Ru(0001), with a quarter layer of O in hcp hollows (2×2), band of the torsion of CH3 bonded to N (4 modes per cell) at the reacting site after the step Ti(NMe2)4 → Ti(NMe2)3* + NMe2*, 1.0 nm² cell / r2SCAN+rVV10 (remark: such values missed their lab check in r2SCAN+rVV10; the product may have lower forms) / lowest harmonic frequency in the band: 314 cm⁻¹ / highest harmonic normal-mode frequency within the band: 365 cm⁻¹
SiO2(101) (α-cristobalite, 4.9 single silanols/nm²), band of the twist of CH2 bonded to two C (mixed with the bend of CH bonded to two C and Ir; wag of CH2 bonded to two C; 5 modes per cell) at the reacting site after the step O-H* + Ir(EtCp)(cod) → O-Ir(cod)* + EtCpH (cod = 1,5-cyclooctadiene), 1.6 nm² cell / r2SCAN+rVV10 (remark: such values missed their lab check in r2SCAN+rVV10; the product may have lower forms) / lowest harmonic frequency in the band: 1176 cm⁻¹ / highest harmonic normal-mode frequency within the band: 1259 cm⁻¹ / harmonic wavenumber for polarization perpendicular to the surface: 1203 cm⁻¹ / ω_harm (E ∥ surface): 1218 cm⁻¹